van der Waals bilayer of MoSSe in AbA BcB registry with the S sides of its two S-Mo-Se layers facing each other, anion sites in capitals, lowest plane first, at a biaxial strain of +4% by DFT-LDA (remark: not checked against measurements; rough, as the gap is nearly or fully closed) → calculated band gap 0.13 eV
rutile-type TiO2 with 1 substitutional Nd on the Ti sublattice and 1 interstitial H per 16-formula-unit cell, space group P1, fully optimized lattice, most stable atomic arrangement found by DD-PBE0 on r2SCAN+rVV10 geometries (remark: not checked against measurements; the rutile cell is partly reconstructed; the rutile cell can't hold a distortion that may lower it; 4f levels left out) → calculated band gap 3.21 eV
ZrO2 (polar orthorhombic Pca2₁) doped with Be on 3.12% of the cation sublattice and charge-balanced by vacancies on 1.56% of O sites, ε = 0% (biaxial), (111) film, Zr31BeO63 SQS supercell, uniform P reversal along the tetragonal-mediated path by HSE06 on r2SCAN+rVV10 geometries → calculated band gap (at the transition state) 5.55 eV